DFT results

Sc3In2N5 (Immm), +3% biaxial strain in the (100) plane; r2SCAN meta-GGA; longest distance from Sc to its first shell of neighbours 2.361 Å; strain normal to the (100) plane -1.343 %
tetragonal TaRh4Al5 (P4/mmm); DFT (PBEsol); formation energy -0.9 eV per atom
rhombohedral ZrNb3Ru (R3m); revTPSS; density of states within about 0.2 eV of the Fermi level 0.918 states/eV per atom
triclinic Ag3AuHg2O8 (P-1); DD-r²SCANH; theoretical band gap 1.6 eV
trigonal RuCu2 (P-3m1); r2SCAN meta-GGA; formation energy 0.2 eV per atom
Cr3N2 (R-3c); SevenNet-0 (machine-learned potential); shear modulus (Hill average) 61.58 GPa; Young's modulus (Hill average) 170.2 GPa; elastic constant C11 317.2 GPa; elastic constant C12 203.6 GPa; elastic constant C13 201.6 GPa; elastic constant C33 313.6 GPa
trigonal Hf2SnS4Te2 (P3m1), (0001) plane strained biaxially by -2.4%, remaining dimensions unchanged; r²SCAN-L; density of states within about 0.2 eV of the Fermi level 0.262 states/eV per atom
tetragonal Ce3Ni2B2N3 (I4/mmm), +0.5% (001) biaxial strain; HISS; theoretical band gap 0.0 eV
rhombohedral Cd4PbTe5 (R-3m), under 4.5 GPa pressure; r2SCAN meta-GGA; change in volume -7.175 %
trigonal ordered InSe0.5S0.5 (P-3m1); DFT-LDA; hole mass (harmonic mean over directions) 0.156 m_e; shear modulus (Hill average) 16.19 GPa; Young's modulus (Hill average) 41.53 GPa; elastic constant C11 76.33 GPa; elastic constant C12 25.79 GPa
monoclinic MgVI4 (C2/m), uud state; rev-vdW-DF2; net magnetic moment 0.2 μB per atom
cubic Zr3AlC (Pm-3m); DFT (PBEsol); formation energy -0.6 eV per atom
triclinic ordered ZnSi0.75Ge0.25O3 (P-1), under 7.5 GPa pressure; DSH; theoretical band gap 6.9 eV
monoclinic Co3AgCu4 (Cm); EAM (force field); shear modulus (Hill average) 37.30 GPa; Young's modulus (Hill average) 102.1 GPa; Poisson's ratio (Hill average) 0.369; longitudinal speed of sound in a polycrystal 4.468 km/s; transverse speed of sound in a polycrystal 2.035 km/s; elastic Debye temperature 294.9 K
monoclinic NiGa2S4 (C2/m), -4.5% (001) biaxial strain; LDA (VWN); density of states within about 0.4 eV of the Fermi level 0.395 states/eV per atom; largest spin moment on one atom 0.458 μB
rhombohedral In5N4P (R3m); DFT (PBEsol); density of states within about 0.2 eV of the Fermi level 0.062 states/eV per atom
tetragonal Ba2YAgO4 (P4/mmm); HSE06 hybrid DFT; theoretical smallest direct gap 3.304 eV
tetragonal ordered Mg0.2Cd0.4Hg0.4Te (I-4m2); r²SCANh; theoretical smallest direct gap 1.070 eV
orthorhombic FeRu4CoAl6 (Amm2); HSE06 hybrid DFT (remark: not the ground state; doubtful); formation energy -0.7 eV per atom
orthorhombic ordered YGa2Al0.5In0.5N4 (Amm2); DFT (PBEsol); hole mass (harmonic mean over directions) 2.278 m_e; median energy of the optical transitions 5.844 eV
monoclinic Cd3BeS2Te2 (Pm), +0.75% (001) biaxial strain; HSE06 hybrid DFT; theoretical band gap 1.3 eV
rhombohedral Eu2PBr (R-3m); BEEF-vdW; theoretical band gap 0.0 eV
trigonal Ga4NPAs2 (P3m1); MS-PBEl (remark: doubtful: it includes the strain energy of another functional's geometry); formation energy -0.1 eV per atom
orthorhombic TlOI (Pmmn); rev-vdW-DF2; bulk modulus 30 GPa
tetragonal WGe2 (I4/mmm), +2.4% (001) biaxial strain; MS0; density of states within about 0.2 eV of the Fermi level 0.225 states/eV per atom; mean Fermi velocity 4.250 10⁵ m/s; energy relative to the unstrained cell 30.25 meV/atom; mean in-plane stress, positive in tension 11.24 GPa
trigonal VTi2Si2C5 (P3m1), using the NbTi2Si2C5 cell parameters; r2SCAN meta-GGA; mean distance to the nearest neighbour 1.963 Å; mean distance from the V site to its 4 nearest neighbours 1.989 Å
Cd2Zn2S3Se (P3m1); DFT (PBEsol); elastic constant C13 44.61 GPa; elastic constant C33 119.7 GPa; elastic constant C44 18.75 GPa; Poisson's ratio (Hill average) 0.346; longitudinal speed of sound in a polycrystal 4.425 km/s; transverse speed of sound in a polycrystal 2.148 km/s
tetragonal ScPt2Ga (P4/mmm); r2SCAN meta-GGA; bulk modulus 166 GPa
trigonal ordered WSSe0.5Te0.5 (P3m1), -1% (0001) biaxial strain; GW (G0W0@LDA); theoretical smallest direct gap 1.791 eV
AgSbAs (P213), at 1 GPa; MS1; volume 22 Å³ per atom
rhombohedral Ba4ZrSn2RuO12 (R-3m); r2SCAN meta-GGA; hole mass (harmonic mean over directions) 4.288 m_e; largest spin moment on one atom 1.481 μB
Hf3Zr2In3 (Immm); r2SCAN meta-GGA; density of states within about 0.2 eV of the Fermi level 0.709 states/eV per atom; shear modulus (Hill average) 48.26 GPa; Young's modulus (Hill average) 125.8 GPa; Poisson's ratio (Hill average) 0.303; longitudinal speed of sound in a polycrystal 4.115 km/s; transverse speed of sound in a polycrystal 2.189 km/s